Calculated properties

| formula | symmetry | system | theory | result |
|---|---|---|---|---|
| 1T-TiSSe | - | - | optB88-vdW | incompressibility 39 GPa |
| PbO | - | 2D slab, both in-plane lattice constants changed by +1.5% | HSE06@PBE | IP 5.41 eV |
| TaNb2C3 | R32 | +3% uniaxial strain along [0001], other dimensions held | DFT-PBEsol | lowest optical-branch frequency at the BZ center (negative for an imaginary mode) 149.4 cm-1 |
| La2TiCoO6 | Fm-3m, cubic | at p = 16 GPa | DFT-PBEsol | cell volume per atom 10.6 A^3/atom |
| Li6SiWO8 | P-42m, tetragonal | - | DFT-r2SCAN | electron effective mass m* 2.46 m_0 |
| ordered Ga0.75Al0.25Sb0.75As0.25 | Amm2, orthorhombic | (001) in-plane biaxial strain of +1.2% | DFT (LDA) | cell volume per atom 27.1 A^3/atom |
| CdCuO2 | R3m, rhombohedral | +1% uniaxial deformation along [0001], cell otherwise fixed | MACE-MPA-0 (machine-learned potential) | E_strain 0.759 meV per atom; stress along the uniaxial loading direction (positive for tension) 1.706 GPa |
| Zn2TiSnO6 | R3, rhombohedral | ε_[0001] = +1%, uniaxial | DFT-PBEsol | electron effective mass m* 1.28 m_0 |
| Hf2ZrVSe8 | P-3m1, trigonal | - | DFT (LDA) | total magnetic moment per atom 0.09 μ_B/atom |
| ordered Hf0.5Zr0.5O2 | Pc, monoclinic | +2.4% uniaxial deformation along [010], cell otherwise fixed | HSE06@PBE | calculated E_gap 6.03 eV |
| Sn2PtS3Se3 | - | 2D slab | DFT-PBE | calculated E_gap 1.04 eV |
| Ti6PtPd | P4/mmm, tetragonal | - | DFT-PBE | calculated E_gap 0.00 eV |